Computed values

Compound	System	Method	Remark	Result
Si(100)(2×1) saturated with one NH₂/H pair per dimer (all NH₂ on one side of the row)	reaction N-H* + MoCl5 → N-MoCl4* + HCl, supercell area of 1.18 nm²	HSE06-D3(BJ)//r²SCAN+rVV10	r2SCAN+rVV10 missed its lab check on barriers; a higher saddle may lie on the way; the saddle covers only part of the step; the saddle may be that of another motion	transition-state energy (relative to the separated reactants) -1.32 eV
clean (100)-oriented TiN surface	reaction [C3H3N2]* + Ru(tmm)(CO)3 → [C3H3N2]Ru(tmm)(CO)2* + CO (Ru(tmm)(CO)3 = tricarbonyl(trimethylenemethane)ruthenium) at a full inhibitor layer of imidazole (bound by imidazole → C3H3N2* + ½ H2; 3.9 per nm²), less one molecule per cell,, supercell area of 1.78 nm²	r²SCAN+rVV10	an unconfirmed saddle	Bader charge of the reacting N atom at the transition state -1.21 e; Bader charge of the reacting Ru atom at the transition state 0.92 e; Bader charge of the reacting C atom at the transition state 1.08 e
hydroxylated monoclinic ZrO2(-111), with 4.5 bridging OH per nm², carrying the product of O-H* + Ru(cymene)(chd) → O-Ru(cymene)(chd·H)*	reaction Ru(cymene)(chd·H)* + H2 → RuH(cymene)* + chd·H2, 1.33 nm² cell	ωB97M-V//r²SCAN+rVV10	not checked against measurements; a lower path may exist	activation barrier (from the adsorbed state) 1.06 eV; transition-state energy (relative to the separated reactants) 0.90 eV
bare ruthenium(0001)	reaction Ru(EtCp)2 → C14H17Ru* + H* (by C-H scission; Ru(EtCp)2 = bis(ethylcyclopentadienyl)ruthenium) at a full inhibitor layer of (tert-butyl)(dimethylamino)dimethylsilane (bound by SiMe2(tBu)(NMe2) → SiC8H20N* + ½ H2; 1.9 per nm²), less one molecule per cell,, lateral cell area 1.57 nm², under 10 Pa of gas	transition-state theory on optB88-vdW//r²SCAN+rVV10	not checked against measurements; an unconfirmed saddle; the inhibitors move aside, over an unknown barrier; with estimated vibrations	Arrhenius activation energy of the reaction from the adsorbed state (250 °C) 0.38 eV; log10 of the rate constant of the reaction from the adsorbed state in s⁻¹ (250 °C) 9.5; log10 of the reverse rate constant in s⁻¹ (250 °C) 6.4; log10 of the reaction probability per collision (250 °C) 0.0
amorphous HfO₂ bearing 6.7 fluorine atoms per square nanometer	MoOCl4 adsorbed, supercell area of 1.19 nm²	transition-state theory on rev-vdW-DF2//r²SCAN+rVV10	not checked against measurements; one patch of a glass that a learned potential made; the slab has a lower form	Arrhenius activation energy of molecular desorption (250 °C) 1.18 eV; log10 of the rate constant of molecular desorption in s⁻¹ (150 °C) 3.7; log10 of the rate constant of molecular desorption in s⁻¹ (250 °C) 6.4; log10 of the rate constant of molecular desorption in s⁻¹ (350 °C) 8.2; log10 of the rate constant of molecular desorption in s⁻¹ (450 °C) 9.4
β-Si3N4(0001) with 6.0 OH and 6.0 NH per nm², carrying the product of O-H* + Ru(PhEt)(Et-chd) → O-Ru(PhEt)(Et-chd·H)*	reaction Ru(PhEt)(Et-chd·H)* + H2 → Ru(Et-chd·H)(H2)* + PhEt (with further changes of bonds), supercell area of 1.50 nm²	HSE06-D3(BJ)//r²SCAN+rVV10	not checked against measurements; a lower path may exist; from a constrained structure, not a true saddle; the ligand could probably leave far faster unaided; the slab has a lower form	activation barrier (from the adsorbed state) 0.68 eV; transition-state energy (relative to the separated reactants) 0.57 eV
bare molybdenum(110)	triisobutylaluminium adsorbed on a full inhibitor layer of butanethiol (bound by BuSH → C4H9S* + ½ H2; 5.9 per nm²), less one molecule per cell,, supercell area of 1.54 nm²	r²SCAN+rVV10	not checked against measurements	molecular adsorption energy (negative if bound) -0.65 eV
W(110) with a (2×1) overlayer of 0.5 ML O in threefold hollow sites	reaction Mo(CO)6 → Mo(CO)5* + CO*, supercell area of 1.13 nm²	rev-vdW-DF2//r²SCAN+rVV10	r2SCAN+rVV10 missed its lab check on barriers; a bond of the adsorbed molecule is much longer than in the gas	activation barrier (from the adsorbed state) 0.27 eV
bare NiSi(010), in the setting Pnma, whose b is the shortest axis	tricarbonyl(trimethylenemethane)ruthenium adsorbed on a full inhibitor layer of butanethiol (bound by BuSH → C4H9S* + H*; 4.4 per nm²), less one molecule per cell,, 1.13 nm² cell, gas at 10 Pa	transition-state theory on optB88-vdW//r²SCAN+rVV10	not checked against measurements; a better pose may have been missed; the reference layer relaxed to a lower form; the slab has a lower form; with estimated vibrations	log10 of the equilibrium fractional coverage by the intact molecule, ignoring reactions (250 °C) -10.9
clean (110)-oriented NiAl surface	reaction Ru(EtCp)2 → C14H17Ru* + H* (by C-H scission; Ru(EtCp)2 = bis(ethylcyclopentadienyl)ruthenium), lateral cell area 0.92 nm², under 10 Pa of gas	transition-state theory on optB88-vdW//r²SCAN+rVV10	r2SCAN+rVV10 missed its lab check on sticking probabilities; assumes that the H is carried off; crowded by its periodic images	log10 of the net rate per site in s⁻¹, ignoring competing reactions (150 °C) 1.2; log10 of the net rate per site in s⁻¹, ignoring competing reactions (250 °C) 0.9; log10 of the net rate per site in s⁻¹, ignoring competing reactions (350 °C) 0.7; log10 of the net rate per site in s⁻¹, ignoring competing reactions (450 °C) 0.6
bare copper(111)	reaction [C8H17O3P]H* + Hf(NMe2)4 → [C8H17O3P]Hf(NMe2)3* + HNMe2 (Hf(NMe2)4 = tetrakis(dimethylamido)hafnium) at a full inhibitor layer of octylphosphonic acid (bound by OctPO3H2 → PC8H18O3* + ½ H2; 5.4 per nm²), supercell area of 1.48 nm²	r²SCAN+rVV10	not checked against measurements; from a constrained structure, not a true saddle	transition-state energy (relative to the separated reactants) 8.80 eV; activation barrier (from the adsorbed state) 9.35 eV
clean (001) surface of C54-TiSi₂	H2 adsorbed on a full inhibitor layer of acetylacetone (enol) (bound by Hacac → C5H7O2* + H*; 2.6 per nm²), supercell area of 1.57 nm²	r²SCAN+rVV10	the slab has a lower form	shortest distance from the molecule's H to the surface's C 2.98 Å; net Bader charge of the adsorbed molecule 0.00 e
bare cobalt(0001)	bis(cyclopentadienyl)cobalt adsorbed on a full inhibitor layer of acetic acid (bound by AcOH → C2H3O2* + ½ H2; 6.8 per nm²), less one molecule per cell,, supercell area of 1.47 nm²	r²SCAN+rVV10	its electronic state is in doubt; the inhibitors move aside, over an unknown barrier	shortest distance from the molecule's C to the surface's Co 2.43 Å; height of the precursor's Co above the undisturbed layer's top heavy atom 0.3 Å; net Bader charge of the adsorbed molecule 0.18 e
amorphous InGaZnO₄ film surface with an areal OH density of 6.9/nm²	reaction MoOCl4 → MoOCl3* + Cl*, supercell area of 1.16 nm²	rev-vdW-DF2//r²SCAN+rVV10	r2SCAN+rVV10 missed its lab check on barriers; a higher saddle may lie on the way; one patch of a glass that a learned potential made; other bonds change too; the slab has a lower form	transition-state energy (relative to the separated reactants) -1.91 eV
hydroxylated hexagonal La2O3(0001), with 10.0 OH per nm²	HfCl4 adsorbed on a full inhibitor layer of butanethiol (bound by BuSH + OH* → C4H9S* + H2O; 5.8 per nm²), 1.20 nm² cell	HSE06-D3(BJ)//r²SCAN+rVV10	not checked against measurements; the slab has a lower form; the surface has many forms, and lower ones may exist	molecular adsorption energy (negative if bound) -0.42 eV
(2×1)-reconstructed Si₀.₅Ge₀.₅(100) with each dimer atom capped by one H	reaction Ge-H* + SiH3Cl → Ge-Cl* + SiH4, supercell area of 1.22 nm²	r²SCAN+rVV10	this method missed its lab check on barriers; one random arrangement of the alloy	activation barrier (from the adsorbed state) 1.58 eV; transition-state energy (relative to the separated reactants) 1.31 eV
amorphous Al₂O₃ film surface with an areal OH density of 7.2/nm²	reaction C11H19O2* + H2 → Hthd + H* at a full inhibitor layer of 2,2,6,6-tetramethyl-3,5-heptanedione (enol) (bound by Hthd + OH* → C11H19O2* + H2O; 1.8 per nm²), lateral cell area 1.11 nm², under 10 Pa of gas	transition-state theory on HSE06-D3(BJ)//r²SCAN+rVV10	r2SCAN+rVV10 missed its lab check on layers' densities and losses; a higher saddle may lie on the way; crowded by its periodic images; one patch of a glass that a learned potential made; the slab has a lower form	log10 of the net rate per site in s⁻¹, ignoring competing reactions (150 °C) -21.0; log10 of the net rate per site in s⁻¹, ignoring competing reactions (250 °C) -16.0; log10 of the net rate per site in s⁻¹, ignoring competing reactions (350 °C) -13.0; log10 of the net rate per site in s⁻¹, ignoring competing reactions (450 °C) -10.8
amorphous SiO₂ film surface with an areal OH density of 4.1/nm²	reaction O-[C5H10F3Si]* + Ru(EtCp)2 → O-Ru(EtCp)* + [C5H10F3Si]EtCp (Ru(EtCp)2 = bis(ethylcyclopentadienyl)ruthenium) at a full inhibitor layer of (dimethylamino)dimethyl(3,3,3-trifluoropropyl)silane (bound by SiMe2(C2H4CF3)(NMe2) + H* → SiC5H10F3* + C2H7N; 2.1 per nm²), supercell area of 1.45 nm²	r²SCAN+rVV10	not checked against measurements; a higher saddle may lie on the way; one patch of a glass that a learned potential made; the slab has a lower form	transition-state energy (relative to the separated reactants) 2.74 eV; activation barrier (from the adsorbed state) 3.55 eV
bare Pt(111)	bis(2,4-dimethylpentadienyl)ruthenium adsorbed, 1.07 nm² cell	transition-state theory on optB88-vdW//r²SCAN+rVV10	not checked against measurements; its electronic state is in doubt; the adsorbed molecule has a nearly broken bond	Arrhenius activation energy of molecular desorption (250 °C) 2.36 eV; log10 of the rate constant of molecular desorption in s⁻¹ (150 °C) -8.1; log10 of the rate constant of molecular desorption in s⁻¹ (250 °C) -2.7; log10 of the rate constant of molecular desorption in s⁻¹ (350 °C) 1.0; log10 of the rate constant of molecular desorption in s⁻¹ (450 °C) 3.6
a-Si₂N₂O surface with 1.7 NH₂ nm⁻², 3.4 OH nm⁻² and 3.4 NH nm⁻²	reaction N-H* + Hf(MeCp)2Me(OMe) → N-Hf(MeCp)2Me* + MeOH (Hf(MeCp)2Me(OMe) = methoxo(methyl)bis(methylcyclopentadienyl)hafnium), supercell area of 1.18 nm²	ωB97M-V//r²SCAN+rVV10	r2SCAN+rVV10 missed its lab check on barriers; its edge-sharing tetrahedra may be unusually reactive; one patch of a glass that a learned potential made; the slab has a lower form	activation barrier (from the adsorbed state) 1.41 eV; transition-state energy (relative to the separated reactants) 0.15 eV
amorphous MoO3 with 4.1 OH per nm² (a model of molybdenum's native oxide)	reaction O-H* + Ru(EtCp)2 → O-Ru(EtCp)* + EtCpH (Ru(EtCp)2 = bis(ethylcyclopentadienyl)ruthenium) at a full inhibitor layer of pyridine (bound by pyridine → C5H4N* + H*; 2.0 per nm²), 1.46 nm² cell	optB88-vdW//r²SCAN+rVV10	not checked against measurements; a structure isn't fully relaxed; one patch of a glass that a learned potential made	reaction energy (from the separated reactants to the adsorbed products) -0.27 eV
bare tantalum(110)	reaction MoCl5 → MoCl4* + Cl* at a full inhibitor layer of aniline (bound by aniline → C6H6N* + ½ H2; 2.4 per nm²), lateral cell area 1.23 nm², under 10 Pa of gas	transition-state theory on r²SCAN+rVV10	not checked against measurements; the adsorbed precursor is ionized, so this holds only at about one per cell; with estimated vibrations	log10 of the forward rate per site in s⁻¹, ignoring the reverse reaction (400 °C) 4.1
4H-SiC(0001), with one OH on each top Si atom	(cyclopentadienyl)tris(dimethylamido)hafnium adsorbed, 0.98 nm² cell	transition-state theory on r²SCAN+rVV10	not checked against measurements; on the hexagonally stacked one of this polytype's two terraces	Arrhenius activation energy of molecular desorption (250 °C) 0.65 eV; log10 of the prefactor of molecular desorption in s⁻¹ (250 °C) 19.1; log10 of the rate constant of molecular desorption in s⁻¹ (150 °C) 11.3; log10 of the rate constant of molecular desorption in s⁻¹ (250 °C) 12.8
Ru(0001) surface covered by disordered RuO₂ with 3.8 OH/nm² (Ru native-oxide model)	reaction Ru(EtCp)2 → C14H17Ru* + H* (by C-H scission; Ru(EtCp)2 = bis(ethylcyclopentadienyl)ruthenium) at a full inhibitor layer of butylphosphonic acid (bound by BuPO3H2 + OH* → PC4H10O3* + H2O; 3.8 per nm²), lateral cell area 1.57 nm², under 10 Pa of gas	transition-state theory on optB88-vdW//r²SCAN+rVV10	not checked against measurements; its electronic state is in doubt; one patch of a glass that a learned potential made; the product can fall back, so it assumes a further step that takes 1 s; with estimated vibrations	log10 of the net rate per site in s⁻¹, ignoring competing reactions (150 °C) -31.7; log10 of the net rate per site in s⁻¹, ignoring competing reactions (250 °C) -28.4; log10 of the net rate per site in s⁻¹, ignoring competing reactions (350 °C) -26.2
amorphous Ta₂O₅ film surface with an areal OH density of 4.7/nm²	reaction Ru(PhEt)(Et-chd) → RuC8H12* + C8H10* (and then C8H10 leaves to the gas; Ru(PhEt)(Et-chd) = (1-ethyl-1,4-cyclohexadiene)(ethylbenzene)ruthenium), lateral cell area 1.27 nm², under 10 Pa of gas	transition-state theory on rev-vdW-DF2//r²SCAN+rVV10	not checked against measurements; one patch of a glass that a learned potential made; the slab has a lower form	Arrhenius activation energy of desorption of the gaseous product (250 °C) 0.50 eV; log10 of the rate constant of desorption of the gaseous product in s⁻¹ (250 °C) 12.4
bare Cu(111) versus methylated amorphous SiO2 (a model of SiOCH), with 2.8 Si-CH3 and 1.4 OH per nm²	initial uptake of Si(NCO)4 with no inhibitor, precursor at 10 Pa	transition-state theory on r²SCAN+rVV10 (no better than guessing on published processes)	this method missed its lab check on sticking probabilities; first steps on ideal surfaces, not a film's selectivity; one patch of a glass that a learned potential made; the slab may have a lower form; this approach missed its lab check on selectivity; uptake on Cu(111) may be too high	log10 of the uptake rate on Cu(111) over that on SiOCH (150 °C) 3.3; log10 of the uptake rate on Cu(111) over that on SiOCH (250 °C) 2.6
wurtzite-type CoO(0001) surface with a bridging OH coverage of 5.7 nm⁻² (model of the native oxide of Co)	reaction [C6H6N]* + MoO2Cl2 → Cl* + [C6H6N]MoO2Cl at a full inhibitor layer of aniline (bound by aniline + OH* → C6H6N* + H2O; 3.6 per nm²), less one molecule per cell,, lateral cell area 1.40 nm², under 10 Pa of gas	transition-state theory on HSE06-D3(BJ)//r²SCAN+rVV10	not checked against measurements; an unconfirmed saddle; other bonds change too; with estimated vibrations	log10 of the net rate per site in s⁻¹, ignoring competing reactions (250 °C) 2.6; log10 of the net rate per site in s⁻¹, ignoring competing reactions (400 °C) 4.2; log10 of the net rate per site in s⁻¹, ignoring competing reactions (550 °C) 4.1
AlN(0001) with 0.75 ML NH₂ and 0.25 ML NH₃ on the surface Al atoms, after the reaction N-H* + MoOF₄ → N-MoOF₃* + HF	reaction MoOF3* + H2 → MoHOF2* + HF, lateral cell area 1.00 nm², under 10 Pa of gas	transition-state theory on r²SCAN+rVV10	not checked against measurements; the polar slab has an unscreened field; the precursor's own reaction is doubtful; the reference surface relaxed to a lower form	log10 of the rate constant of desorption of the gaseous product in s⁻¹ (250 °C) 10.4; log10 of the reaction probability per collision (250 °C) -16.0
bare Cu(111) vs. a-InGaZnO₄ (6.9 OH/nm²)	initial uptake of methoxo(methyl)bis(methylcyclopentadienyl)hafnium with no inhibitor, at 10 Pa precursor	transition-state theory on rev-vdW-DF2//r²SCAN+rVV10 (no better than guessing on published processes)	this method missed its lab check on sticking probabilities; first steps on ideal surfaces, not a film's selectivity; one patch of a glass that a learned potential made; the limits are for a further step that takes 1 s or no time; the slab has a lower form; this approach missed its lab check on selectivity; uptake on Cu(111) may be too high	lower limit of log10 of the uptake rate on Cu(111) over that on InGaZnO4 (150 °C) -11.7; lower limit of log10 of the uptake rate on Cu(111) over that on InGaZnO4 (250 °C) -10.2; lower limit of log10 of the uptake rate on Cu(111) over that on InGaZnO4 (350 °C) -8.4; upper limit of log10 of the uptake rate on Cu(111) over that on InGaZnO4 (150 °C) -3.4; upper limit of log10 of the uptake rate on Cu(111) over that on InGaZnO4 (250 °C) -3.5; upper limit of log10 of the uptake rate on Cu(111) over that on InGaZnO4 (350 °C) -2.8
amorphous WO₃ slab with a surface OH density of 4.1 per nm², modeling the native oxide on tungsten	MoO2Cl2 adsorbed on a full inhibitor layer of 3-hexyne (bound by hexyne + H* → C6H11*; 2.7 per nm²), less one molecule per cell,, lateral cell area 1.46 nm², under 10 Pa of gas	transition-state theory on HSE06-D3(BJ)//r²SCAN+rVV10	not checked against measurements; one patch of a glass that a learned potential made; with estimated vibrations	log10 of the equilibrium fractional coverage by the intact molecule, ignoring reactions (400 °C) -7.7
uncovered cubic TaN(100) in a distorted form	reaction Ru(EtCp)2 → Ru(EtCp)* + EtCp* (Ru(EtCp)2 = bis(ethylcyclopentadienyl)ruthenium), supercell area of 1.54 nm²	r²SCAN+rVV10	this method missed its lab check on barriers; a higher saddle may lie on the way; a structure isn't fully relaxed; the ideal slab's distortion is peculiar to this cell; the saddle may be that of another motion	activation barrier (from the adsorbed state) 0.89 eV; transition-state energy (relative to the separated reactants) -0.30 eV